h-boron nitride (No. 194), C_B-Mg_B, at the measured lattice, charge +1, spin 1/2, about C1 symmetry, nucleus: B with 3 N at 1.43 to 1.46 Å, 1.43 Å from the atom with the most spin by hybrid DFT (HSE06) (remark: in a test radical the isotropic part was over 25% off the all-electron value) => ¹¹B Fermi contact term A_iso -8.87 MHz, b(¹¹B) (A∥ = a + 2b) 5.24 MHz